{"compound": "prereaction complex for the ligand exchange TaH₂(CH₃)Cl₂(g) + BH₃(g) → TaH₃Cl₂(g) + BH₂CH₃(g)", "system": "singlet", "method": "ωB97X-D3(BJ)", "MBO of the extra H–B bond between the two reactants": 0.62, "q_Hirshfeld (first reactant fragment) [e]": 0.11}